First-principles data

WRu4Al3 [I4/mmm, no. 139], (100) slab, 10.6-Å-thick slab | DFT-PBEsol | work function: 4.96 eV
Sr5Ge2Si [I4/mcm, no. 140], neutral Ge vacancy (VGe), 32-atom supercell, referenced to the pure elements | PET-OMat-S (machine-learned potential) | ΔE_f: 1.78 eV
TaMo3 [C2/m, no. 12], (100) slab, 7.9-Å-thick slab | DFT-PBEsol | γ_surf: 3.67 J/m2
TlAt [Fm-3m, no. 225], (001) slab, 7.0-Å-thick slab | HISS (remark: doubtful: the k-points may have missed a band edge, or a crossing of bands) | computed E_g^dir: 3.064 eV
TaNi4Ga [C2/m, no. 12], (100) slab, 8.5-Å-thick slab | HISS | work function: 4.74 eV
ZnAg5Nb2S8 [P1, no. 1], closely spaced dopants | DFT-r2SCAN | computed largest gap near E_F: 1.256 eV | computed occupied-unoccupied gap: 0.317 eV
NbSe2IBr [P-1, no. 2] | rVV10 | computed largest gap near E_F: 0.780 eV | computed occupied-unoccupied gap: 0.780 eV
chalcopyrite CuGaS2, In atom occupying a Ga lattice site (InGa), 1-in-8 replacement | DFT-HSE06 | computed largest gap near E_F: 2.043 eV | computed occupied-unoccupied gap: 2.043 eV [experiment: undoped CuGaS2 (chalcopyrite, I-42d): band gap = 2.5 eV (298 K)]
Ir2Rh [Immm], (001) surface, 16.2 Å film | optB86b-vdW | density of electronic states g(E) within roughly 0.2 eV on either side of the Fermi level: 1.336 states/eV per atom
CaLaRh2Sn4 [P-1] | DFT-PBEsol | heat of formation: -0.76 eV per atom
ordered Hf0.5Zr0.5Ge [Pmc21, no. 26], (110) slab, 9.4-Å-thick slab | DFT-HSE06 (remark: doubtful: it includes the strain energy of another functional's geometry) | γ_surf: 1.87 J/m2
ordered LaGa0.5Al0.5Si2 [Amm2, no. 38] | DFT-r2SCAN (remark: doubtful: the k-mesh, or the interpolation on it, may be too coarse) | cell length a: 4.484 angstrom | b-axis lattice constant: 6.524 angstrom | unit-cell edge length c: 11.18 angstrom
CaOCl, neutral Cl vacancy (VCl) in a sheet, 24 atoms/cell | r2SCAN+D3(BJ)-ATM (remark: doubtful) | electron affinity: 5.12 eV
Nb2RuAl3, (10-10)-cut slab, film thickness ~13 Å, plane indexed on the ordered lattice, Ti replacing the outermost Al atoms | DFT-r2SCAN | work function: 3.90 eV
SnSi3C2Ge2 [Pm], Bi substituting for Sn (site 1 of 2), 1 in 4 | DFT-r2SCAN | cell length a: 6.323 angstrom | b-axis lattice constant: 3.617 angstrom | unit-cell edge length c: 12.10 angstrom | average distance from the impurity site to the 3 nearest atoms: 2.367 angstrom | per-atom volume change ΔV/V_0: 1.584 %
AgIn4 [I4/m], (100) surface, 3.4 Å film | DFT-PBEsol (remark: doubtful) | density of electronic states g(E) within roughly 0.2 eV on either side of the Fermi level: 0.695 states/eV per atom
Mo2Si [I4/mcm], neutral Mo vacancy, 24-atom cell, Si-rich | DFT-PBEsol | ΔE_f: 1.76 eV
Co7Cu [Fm-3m], neutral Cu vacancy, 32-atom cell | DFT-r2SCAN | mean outward relaxation of the nearest neighbours around the defect: -0.045 angstrom | maximum host-atom displacement: 0.045 angstrom
La6Sn3N2 [I4/mmm] | DFT-HSE06 | computed bandgap: 0.00 eV
Nb5IrRh4 [P4/mmm, no. 123], (101) slab, 11.2-Å-thick slab | PET-OMAD-S (machine-learned potential) | γ_surf: 2.59 J/m2
Mn3Ge [I4/mmm, no. 139], neutral Mn vacancy (VMn) (site 2 of 2), 32 atoms/cell | DFT-PBEsol | mean outward relaxation of the nearest neighbours around the defect: -0.031 angstrom | maximum host-atom displacement: 0.085 angstrom
ZnBi2O6 [P-31m, no. 162], (11-20) slab, 10.9-Å-thick slab | DFT-r2SCAN | γ_surf: 0.98 J/m2
Ba5Nb4O15 [P-3m1, no. 164], In atom occupying a Nb lattice site (InNb) (3-fold site), 1-in-4 replacement | SevenNet-l3i5 (machine-learned potential) | ΔE_sub: 7.81 eV
YCo2Zn [R3m, no. 160], (11-20) slab, 6.0-Å-thick slab | DFT-HSE06 | net magnetic moment μ: 0.78 Bohr magnetons per atom
HgSn3SbAs [P21/m, no. 11], (010) slab, 6.1-Å-thick slab | DFT-PBEsol | computed bandgap: 0.00 eV
SnS [Cmc21, no. 36], atomically thin sheet, layer count 3 | DFT-HSE06 | E_vac − E_VBM: 4.92 eV [experiment: SnS (Pnma): ionisation energy = 4.71 eV (single crystal, 300 K, XPS)]
Li3ScB2O6 [P21/c, no. 14], As atom occupying an O lattice site (AsO) (site 3 of 3), 1-in-24 replacement | r2SCAN+D3(BJ) | computed largest gap near E_F: 2.256 eV | computed occupied-unoccupied gap: 0.941 eV
Co2PtNi2, (110)-cut slab, film thickness ~7 Å, plane indexed on the ordered lattice, Mn replacing the outermost Pt atoms | DFT-HSE06 | computed bandgap: 0.00 eV
LaGaSbBi [C2221, no. 20] | PET-OMat-S (machine-learned potential) | G_VRH: 31.68 GPa | VRH-averaged elastic modulus E: 78.29 GPa | Poisson's ratio (Voigt–Reuss–Hill average): 0.236 | aggregate compressional wave velocity V_P: 3.467 km s⁻¹ | aggregate shear-wave velocity V_S: 2.039 km s⁻¹ | Θ_D (elastic): 218.0 K
ordered RbNa0.5Li0.5Te [P-4m2, no. 115], neutral Li vacancy (VLi), 24-atom supercell, referenced to the pure elements | SevenNet-l3i5 (machine-learned potential) | ΔE_f: 1.67 eV
Ba5Cd6 [P-6m2] | DFT-HSE06 | density of electronic states g(E) within roughly 0.4 eV on either side of the Fermi level: 0.777 states/eV per atom
LaPtI [P-3m1, no. 164], atomically thin sheet, layer count 2 | r2SCAN+rVV10 | computed bandgap: 1.36 eV